Simulation summary

DFT-LDA predicts that Mg7Sn [Fm-3m] has a heat of formation of -0.06 eV/atom.
SCAN+rVV10 gives ZrIn2Ga [I4/mmm] a heat of formation of -0.47 eV/atom.
r²SCAN gives MnIn12 [Im-3] a N(E) within ~0.4 eV of E_F of 0.451 states/eV per atom, a spin polarization around the Fermi energy of -10.15 % and a maximum local spin moment of 4.251 μ_B.
GGA-PBEsol gives Li2PtO3 [C2/m] (+0.75% uniaxial strain along [100]) a static ε_r of 20.1.
MACE-MPA-0 (machine-learned potential) predicts that GaB2As3 [P3m1] (on the lattice of GaB2P3) (remark: without LO-TO splitting) has a highest-frequency Γ mode without LO–TO splitting of 642 1/cm.
GGA-PBEsol predicts that MgZn2In2O6 [R3m] has a C13 of 86.24 GPa, a C33 of 195.3 GPa, a C44 of 46.27 GPa, a Poisson's ratio (Hill) of 0.349, a polycrystalline longitudinal elastic wave velocity v_l of 5.889 km/s and a transverse sound velocity v_t of the polycrystalline aggregate of 2.838 km/s.
GGA-PBEsol predicts that NaLiZnSnSe4 [Pc] has a frequency of the lowest Γ-point optical mode (negative values denote imaginary frequencies) of 35.20 1/cm, a mean high-frequency relative permittivity of 5.830 and a directionally averaged long-wavelength refractive index of 2.414.
HSEsol predicts that NiAg2 [I4/mmm] (remark: without LO-TO splitting) has a highest-frequency Γ mode without LO–TO splitting of 213 1/cm.
DFT-LDA gives W2MoS5Te [P3m1] (remark: doubtful: the gap is so narrow that the bands may be inverted) an electron band mass of 0.44 m_e.
GGA-PBEsol gives TaNi2Si2 [I4/mmm] a C33 of 337.5 GPa, a C44 of 90.72 GPa, a Poisson's ratio (Hill) of 0.330, a polycrystalline longitudinal elastic wave velocity v_l of 5.937 km/s, a transverse sound velocity v_t of the polycrystalline aggregate of 2.992 km/s and a θ_D^el of 429.4 K.
r²SCAN gives TiW2Ru [Immm] a ρ of 14.06 g/cm3, a mean nearest-neighbour distance of 2.677 Å, an a-axis lattice constant of 3.115 Å, a cell length b of 4.355 Å, a c-axis lattice parameter of 8.993 Å and a mean distance d_avg of the 14 nearest atoms from the W site of 2.886 Å.
r²SCAN gives Au3Ag [Pmm2] a mean atomic volume of 17.5 A^3/atom.